Crystal  Space group  Case  Functional  Remark  Result
amorphous InGaZnO4 generated with a cooling rate of 3 K/ps  -  Ga atom (bonded to 4 O; to 5 O without the defect; 1.77 Å from the defect) at an O vacancy (charge 0; the missing O was bonded to 1 In, 1 Ga and 2 Zn; nearest metals In at 1.5 Å, Ga at 1.8 Å, Zn at 2.2 Å, Zn at 2.7 Å and Ga at 3.5 Å)  r2SCAN meta-GGA  not checked against measurements; a learned potential made the glass; includes a lasting rearrangement of the glass; with the core hole its sign may differ  initial-state ΔBE(Ga 1s) vs. the Ga mean in the defect-free film 0.25 eV; initial-state Ga 1s core-level binding energy shift relative to the same atom in the defect-free structure 0.37 eV
4H-silicon carbide  -  V(Si)–V(C) complex, 4H polytype, charge +1, spin 3/2, on the hexagonal site of C and the hexagonal site of Si, about C3v symmetry, nucleus: Si with 4 C at 1.88 to 1.89 Å, 3.58 Å from the atom with the most spin, mean of 3 alike  HSE06 hybrid DFT  a state with opposed spins is lower; not HSE06's ground state; the isotropic part lacks core polarization  Si-29 contact hyperfine constant 0.72 MHz; ²⁹Si anisotropic HFCC A_aniso (A∥ = A_iso + 2A_aniso) -0.11 MHz
CCCC(ads) → 2 C2(ads) on Mo(110)  -  -  r2SCAN+rVV10//rev-vdW-DF2  the same calculation in rev-vdW-DF2 missed its lab check  activation energy (E_a) relative to the adsorbed reactant state 0.60 eV
amorphous Al2O3 with 7.2 OH/nm²  -  MoOCl4 adsorbed on a full inhibitor layer of butylphosphonic acid (bound by BuPO3H2 + OH* → PC4H10O3* + H2O; 5.4 per nm²), 1.11 nm² cell  rev-vdW-DF2//r2SCAN+rVV10  not checked against measurements; one patch of a glass that a learned potential made; the reference layer relaxed to a lower form; the slab has a lower form  E_ads of the molecule (negative = bound) -0.44 eV
H2S adsorbed on TiN(111) terminated by a complete O layer on the sites of the next N layer  -  coverage 1.08 per nm², intact  r2SCAN+rVV10  an idealized termination  energy cost of deforming the surface to its adsorbed geometry 0.00 eV; E_def(adsorbate) 0.00 eV; E_int between the deformed adsorbate and surface -0.18 eV; change in nonlocal dispersion energy on adsorption -0.12 eV; change in zero-point vibrational energy on adsorption 0.03 eV; highest harmonic ν̃ of the adsorbate 2702 cm^-1
Cl–Si(100)(2×1) with one Si–Cl bond per dimer atom  -  O atom (bonded to Ru; one of 2 alike) of intact adsorbed RuO4, coverage 0.85 per nm²  r2SCAN ΔSCF on r2SCAN+rVV10 geometries  not checked against measurements; at best metastable, as a reacted form is lower; a bond of the surface opens; less sure, as electrons probably drifted into a level that the hole pulls down  ΔBE(O 1s) vs. O bonded to Ru in RuO4(g) -2.75 eV; screening contribution to the O 1s binding energy shift with respect to O bound to Ru in gaseous RuO4 -2.40 eV
isolated neutral B–Br atom pair  -  lowest electronic state found, head-on collision, by centre-of-mass energy  scalar-relativistic r2SCAN  not checked against measurements  classical turning point at 1000 eV 0.3587 Å; classical turning point at 3000 eV 0.2143 Å
tetragonal P42/nmc ZrO2 co-doped with Ga on 3.12% of cation sites and F on 1.56% of anion sites  -  stress-free, one quasi-random Zr31GaO63F cell  r2SCAN meta-GGA  the same calculation in r2SCAN+rVV10 missed its lab check  energy relative to the polar o-phase (Pca2_1) 18.7 meV per formula unit
β-ZrF4 (100) facet  -  ligand transfer F* + AlCl(CH3)2 → CH3* + AlFCl(CH3), which hands CH3 to a top Zr atom (originally bonded to 6 F; already with 2 CH3 in place of as many F), 1.54 nm² cell  RPBE//r2SCAN+rVV10  not checked against measurements  ΔE_ads before reaction (negative if bound) -0.07 eV; reaction energy from the separated reactants to the adsorbed products, before desorption 1.62 eV; energy of reaction from isolated reactants to desorbed products, with the surface in its most stable structure found 1.31 eV
amorphous In-Ga oxide (In:Ga = 1:2)  -  O atom (bonded to 3 Ga at 1.84 to 1.98 Å), defect-free, quenched sample 1  LAK on r2SCAN geometries  such values missed their lab check; a learned potential made the glass  C_Q(¹⁷O) 3.67 MHz
polar orthorhombic (Pca21) HfO2 with Mg on 3.12% of the cation sites and compensating vacancies on 1.56% of the O sites  -  (111) film at -2% biaxial strain, one quasi-random Hf31MgO63 cell, uniform polarization reversal with the polar and spacer layers swapping roles  DFT-LDA  not checked against measurements  polarisation switching barrier 64.2 meV per formula unit; relative energy of the reversed state (initial state = 0, dopants not redistributed) 29.0 meV per formula unit; switched charge density along c divided by two (P_s) 57.2 μC/cm2
gas-phase reaction HfCl4 + Si(OOH)(OSiH3)3 → Hf(OOSi(OSiH3)3)Cl3 + HCl  -  second reactant: a molecular model of a hydroperoxide; surface modeled: silica  ωB97X-D3(BJ)  another of the model's groups binds in the highest saddle, which may lie too low  S(TS) − S(separated reactants) at 298 K and 1 bar on the singlet spin surface -198.2 J/(mol K); zero-point energy correction to the activation enthalpy from separated reactants (singlet pathway) -9.1 kJ/mol
beta-silicon nitride  P63/m  P(Si)–Hf(Si) complex, charge -1, C1 but nearly Cs symmetry, local vibrational mode: the only one, mostly of atoms other than the defect's P, in a phonon gap  PBEsol at r2SCAN's lattice  its lab check passed, but had no case like this; the structure may be metastable in r2SCAN  harmonic frequency 770 cm^-1
amorphous ternary oxide containing indium and zinc in a mole ratio of 1 to 3  -  O atom (bonded to 2 In and 2 Zn; 3.08 Å from the defect) at interstitial H (charge +1; as a hydroxyl; nearest metals Zn at 2.4 Å, Zn at 2.5 Å, Zn at 2.6 Å, In at 2.7 Å and Zn at 2.8 Å)  HSE06 on r2SCAN geometries  such values missed their lab check; a learned potential made the glass; includes a lasting rearrangement of the glass  C_Q(¹⁷O) 2.17 MHz
the reaction Ru(CH3C(CH)C(CH2)CH3)* → Ru* + CH3C(CH)C(CH2)CH3* on Ru(0001)  -  -  harmonic transition-state theory on optB88-vdW//rev-vdW-DF2  the same calculation in rev-vdW-DF2 missed its lab check on barriers  log10 of the forward rate coefficient in s⁻¹ at 200 °C 9.9; log10 of the forward rate coefficient in s⁻¹ at 300 °C 10.4; log10 of the forward rate coefficient in s⁻¹ at 400 °C 10.7; log10 k_b (s⁻¹ per site, unit coverages) at 300 °C 8.1
amorphous In-Ga oxide (In:Ga = 2:1)  -  In atom (bonded to 6 O; 3.75 Å from the defect) at an O vacancy holding two H (charge 0; as two H on metals; the missing O was bonded to 3 In and 1 Ga; nearest metals Ga at 1.9 Å, In at 2.2 Å, In at 2.3 Å, In at 2.5 Å and In at 3.4 Å)  r2SCAN meta-GGA  not checked against measurements; a learned potential made the glass; with the core hole its sign may differ  initial-state ΔBE(In 1s) vs. the In mean in the defect-free film -0.01 eV; initial-state In 1s core-level binding energy shift relative to the same atom in the defect-free structure 0.04 eV
gas-phase dissociative electron attachment e⁻ + BCpCl2 → BCl2 + Cp⁻  -  -  r2SCAN-D4//ωB97X-D3(BJ)  not checked against measurements  reaction threshold energy from thermochemistry at 0 K 1.62 eV
5-layer stack of WS2 in AbA BcB AbA BcB CaC stacking  -  sites lettered from the bottom, anions in capitals  r2SCAN+rVV10  not checked against measurements  atom-averaged electrostatic potential of layer 5 minus that of layer 4 (counting from the bottom) -60.9 mV; upward e⁻ transfer (layer 4 → layer 5) 1.71 ×10¹² cm⁻²
zb-AlN:Sc with Sc on 50% of cation sites  -  stress-free, one quasi-random Al24Sc24N48 cell  r2SCAN+rVV10  -  lattice parameter a 4.614 Å
aluminum nitride  -  H(N), charge +2, no free-carrier scattering, 1e20 defects/cm³  PBEsol (partly with r2SCAN force constants) + T-matrix and Boltzmann transport  the same calculation in r2SCAN missed its lab check on dopants that give free carriers; the defect's scattering is probably a little low  in-plane (⊥ c) lattice thermal conductivity at 300 K 153 W/mK; lattice thermal conductivity along the c axis at 300 K 138 W/mK
amorphous Ta2O5 with 4.7 OH/nm²  -  reaction O-H* + AlMe2Cl → O-AlMeCl* + CH4 (first ligand exchange), 1.27 nm² cell  r2SCAN+rVV10  not checked against measurements; includes a rearrangement after desorption; one patch of a glass that a learned potential made  desorption energy E_des (gaseous product) -0.69 eV
GeSi3  P-4m2  Ba(Ge), an ordered alloy  HSE06 hybrid DFT  a charge may not be stable; this method missed its lab check  ε(1-/2-) − E_v 0.90 eV; E_c − ε(1-/2-) 0.02 eV
amorphous ternary oxide containing indium and gallium in a mole ratio of 3 to 1  -  O atom (bonded to 2 In and 1 Ga; 3.39 Å from the defect) at an O vacancy holding one H (charge +1; as H on metal; the missing O was bonded to 2 In and 1 Ga; nearest metals Ga at 1.8 Å, In at 2.6 Å, In at 2.6 Å, Ga at 2.9 Å and In at 3.6 Å)  r2SCAN meta-GGA  not checked against measurements; a learned potential made the glass; without the cell's charged background, about 0.2 eV higher per unit of positive charge; with the core hole its sign may differ  initial-state ΔBE(O 1s) vs. the O mean in the defect-free film 0.09 eV; initial-state O 1s core-level binding energy shift relative to the same atom in the defect-free structure 0.15 eV
isolated neutral Al–Pd atom pair  -  lowest electronic state found, classical scattering by the repulsive part of the potential, Pd striking Al at rest, by laboratory energy  scalar-relativistic r2SCAN  not checked against measurements  nuclear stopping cross section at 494 eV 572 eV Å²; nuclear stopping cross section at 1483 eV 1060 eV Å²; nuclear stopping cross section at 4944 eV 1760 eV Å²; nuclear stopping cross section at 14833 eV 2530 eV Å²